{"formula": "ordered SbIn0.5Ga0.5Se2Te", "sg": "Cm, no. 8", "xc": "r²SCAN+rVV10", "remark": "doubtful: it includes the strain energy of another functional's geometry", "enthalpy of mixing ΔH_mix from the Cm end members SbGaSe2Te and SbInSe2Te [meV/atom]": -5.829}